* BaCa6KLa3Sr [I4mm]: HISS density of states N(E) averaged over approximately EF ± 0.4 eV 1.099 states/eV per atom, alloy formation enthalpy from the I4mm parent compounds Ba2SrLa3Ca6 and K2SrLa3Ca6 13.53 meV/atom
* NiOZr3 [Cmcm]: LDA density of states N(E) averaged over approximately EF ± 0.4 eV 0.711 states/eV per atom
* Zr8CuRuRh2 [I4/mmm]: PBEsol density of states N(E) averaged over approximately EF ± 0.4 eV 0.787 states/eV per atom, isotropic shear modulus μ (Hill approximation) 55.01 GPa, VRH Young's modulus 146.1 GPa, ω_max(Γ) of the simulation cell 226.6 cm-1, alloy formation enthalpy from the P4/mmm parent compounds Zr4RuRh and Zr4CuRh 0.776 meV/atom, νH 0.328
* Au2STe [Cmc21]: HSE03+SOC (remark: doubtful: it relaxed to a cell whose proportions differ from the given one's by over 8%) density of states N(E) averaged over approximately EF ± 0.4 eV 0.135 states/eV per atom
* MnPb2 [I4/mcm]: LDA (remark: not the ground state) density of states N(E) averaged over approximately EF ± 0.4 eV 0.855 states/eV per atom, spin polarization near EF -36.65 %, max. atomic spin moment ms 3.441 Bohr magnetons, isotropic shear modulus μ (Hill approximation) 27.95 GPa, VRH Young's modulus 70.98 GPa, C11 88.73 GPa
* V3Zn6Al2Ga [C2/m]: HISS density of states N(E) averaged over approximately EF ± 0.4 eV 0.211 states/eV per atom
* AlIn5Ir4Ni2 [I4/mmm]: r2SCAN density of states N(E) averaged over approximately EF ± 0.4 eV 0.318 states/eV per atom
* CoGaHgNi [Pmmm]: PBEsol density of states N(E) averaged over approximately EF ± 0.4 eV 0.730 states/eV per atom, ω_max(Γ) of the simulation cell 257.4 cm-1
* Au2BaMgZn2 [C2/m]: optPBE-vdW density of states N(E) averaged over approximately EF ± 0.4 eV 0.459 states/eV per atom
* BaGaInMg2 [Fmm2]: LDA density of states N(E) averaged over approximately EF ± 0.4 eV 0.551 states/eV per atom
* Cd3La6Zn [Amm2]: r2SCAN density of states N(E) averaged over approximately EF ± 0.4 eV 1.080 states/eV per atom, ω_max(Γ) of the simulation cell 125.4 cm-1, alloy formation enthalpy from the I4/mmm parent compounds La3Zn2 and La3Cd2 9.553 meV/atom
* HfMoN6Ti4 [P4/mmm]: HISS density of states N(E) averaged over approximately EF ± 0.4 eV 0.371 states/eV per atom
* CY2 electride [R-3m]: HSE06 density of states N(E) averaged over approximately EF ± 0.4 eV 0.524 states/eV per atom
* Cu4ScTiZr6 [I4mm], -1.2% biaxial strain in the (001) plane: LDA density of states N(E) averaged over approximately EF ± 0.4 eV 0.754 states/eV per atom
* Cu2HfMn2Zn [Imm2]: LDA density of states N(E) averaged over approximately EF ± 0.4 eV 0.835 states/eV per atom
* SSnTe7Zr3 [P3m1], -3.6% biaxial strain in the (0001) plane: M06-SX density of states N(E) averaged over approximately EF ± 0.4 eV 0.193 states/eV per atom
* Mn6GaSn2Si3 [Cmmm]: TM density of states N(E) averaged over approximately EF ± 0.4 eV 0.787 states/eV per atom, spin polarization near EF -51.03 %, max. atomic spin moment ms 1.779 Bohr magnetons
* Al8BaLa3 [P3m1]: r2SCAN density of states N(E) averaged over approximately EF ± 0.4 eV 0.576 states/eV per atom
* BaPtSi2Sn [I4mm]: HSE12s density of states N(E) averaged over approximately EF ± 0.4 eV 0.293 states/eV per atom, ω_max(Γ) of the simulation cell 299.7 cm-1, alloy formation enthalpy from the I4mm parent compounds BaPtSn3 and BaPtSi3 50.28 meV/atom
* Mo2S5Se3Ti2 [P3m1], +3.38% shear strain between [11-20] and [1-100]: BEEF-vdW density of states N(E) averaged over approximately EF ± 0.4 eV 0.276 states/eV per atom
* AlN2RuTa2 [P4/nmm]: HSE06 density of states N(E) averaged over approximately EF ± 0.4 eV 0.270 states/eV per atom
* La3PS2 [C2/m]: HSEsol density of states N(E) averaged over approximately EF ± 0.4 eV 0.354 states/eV per atom
* GeTe8Ti3 [P2]: r2SCAN density of states N(E) averaged over approximately EF ± 0.4 eV 0.583 states/eV per atom, ω_max(Γ) of the simulation cell 252.6 cm-1
* Hf2AlN [C2/m]: WC density of states N(E) averaged over approximately EF ± 0.4 eV 0.355 states/eV per atom
* Se8Sn2WZr [C2/m]: r2SCAN density of states N(E) averaged over approximately EF ± 0.4 eV 0.420 states/eV per atom, ω_max(Γ) of the simulation cell 223.8 cm-1
* Cr2W [Fmmm]: HSE06 density of states N(E) averaged over approximately EF ± 0.4 eV 0.437 states/eV per atom, ω_max(Γ) of the simulation cell 400.5 cm-1
* Ti4SnGeAs2Te4 [I-42m], at 6 GPa: r²SCAN+rVV10 density of states N(E) averaged over approximately EF ± 0.4 eV 0.456 states/eV per atom
* Au4MnSc [P4/mmm]: rVV10 density of states N(E) averaged over approximately EF ± 0.4 eV 0.377 states/eV per atom, spin polarization near EF 1.41 %, max. atomic spin moment ms 3.813 Bohr magnetons
* Sc3AlB8 [P6/mmm]: r2SCAN density of states N(E) averaged over approximately EF ± 0.4 eV 0.223 states/eV per atom, isotropic shear modulus μ (Hill approximation) 185.1 GPa, VRH Young's modulus 423.8 GPa, C11 525.9 GPa, C12 76.24 GPa, C13 49.11 GPa
* Ta2VC3 [P4/mmm]: r²SCAN+SOC density of states N(E) averaged over approximately EF ± 0.4 eV 0.421 states/eV per atom
* GePdTi [Pnma]: SOGGA density of states N(E) averaged over approximately EF ± 0.4 eV 0.457 states/eV per atom
* PbSi2SnTe6 [P312]: r²SCAN+rVV10 density of states N(E) averaged over approximately EF ± 0.4 eV 0.302 states/eV per atom, ω_max(Γ) of the simulation cell 467.9 cm-1